DFT results

DFT (PBEsol) run on cubic Si3GeC4 (#215) (remark: doubtful: two programs disagree under PBEsol) finished: mean κ_lat of the monoisotopic crystal at T = 300 K = 279.6 W/(m K)
DFT (r2SCAN) run on CaF2 (Fm-3m) (remark: doubtful: two programs disagree under PBEsol) finished: mean κ_lat of the monoisotopic crystal at T = 300 K = 12.47 W/(m K)
DFT (PBEsol) run on sphalerite (ZnS) finished: mean κ_lat of the monoisotopic crystal at T = 300 K = 47.98 W/(m K)
DFT (r2SCAN) run on β-GaN finished: mean κ_lat of the monoisotopic crystal at T = 300 K = 311.3 W/(m K)